Simulation summary

Calculations on Y2GeCl2 [R-3m] with rev-vdW-DF2 (remark: doubtful: the gap is so narrow that the bands may be crossed or inverted) yield a theoretical smallest valence-to-conduction band gap at the same k-point of 0.491 eV.
Calculations on C4H7BrClNS2 [Cc] (at 0.5 GPa) with rVV10 yield a theoretical smallest valence-to-conduction band gap at the same k-point of 1.996 eV.
With r2SCAN, we obtain for the scandium aluminum tantalum oxide ScAlTa2O8 [P2] (in the unit cell of LuAlTa2O8) a median optical transition energy of 8.628 eV.
Calculations on magnesium hexafluorogermanate [P-31c] with r2SCAN (remark: doubtful: two programs disagree under PBEsol) yield a theoretical band gap of 6.92 eV.
With PBEsol, we obtain for ordered CsMg0.5Zn0.5AgS2 [C222] an average volume per atom of 25.9 Å3/atom.
Calculations on the Ru-Cu-Al compound RuCu3Al6 [P3m1] (strained +2.4% in shear between [1-100] and [0001]) with PET-MAD-S 1.6 (machine-learned potential) yield an energy difference ΔE with respect to the unstrained lattice of 1.955 meV atom⁻¹ and a shear component of the stress tensor of 1.720 GPa.
Calculations on PICl6 [P-421m] with TASK yield a threshold energy for strong absorption (10 per micrometer) of 4.594 eV, a spectral reflectance at 589 nm of 8.170 %, an index of refraction at 589 nm of 1.800, a 589 nm extinction coefficient of 0.000, an index of refraction at 193 nm of 1.466 and a 193 nm extinction coefficient of 0.126.
With r²SCAN+SOC, we obtain for W2IrPt [Pmmm] a near-Fermi-level density of states (DOS, window half-width ≈ 0.2 eV) of 0.527 states/eV per atom.
Calculations on CuSiS2Se [C2/m] (ε_biax = +2.4% in the (001) plane) with r²SCAN+rVV10 yield a lattice constant a of 13.04 Å, a length of lattice vector b of 3.469 Å, a lattice constant c of 9.410 Å, a calculated density of 3.682 g/cm^3, a ⟨dNN⟩ of 2.202 Å and a shortest bond length from Se to its first coordination sphere of 2.280 Å.
With HSE06, we obtain for ordered Sc3As2Te0.5S0.5 [C2/m] (+1% uniaxial strain parallel to [001]) a near-Fermi-level density of states (DOS, window half-width ≈ 0.4 eV) of 0.285 states/eV per atom.
With HSE06, we obtain for the potassium calcium hydride K2CaH4 [I4/mmm] a formation energy per atom of -0.36 eV/atom.
With r²SCAN+rVV10, we obtain for Ti4CoCu8Al3 [P4/mmm] (at 12 GPa) a near-Fermi-level density of states (DOS, window half-width ≈ 0.4 eV) of 0.531 states/eV per atom, a spin polarization near EF of 2.50 % and a highest spin moment of any atom of 1.715 μB.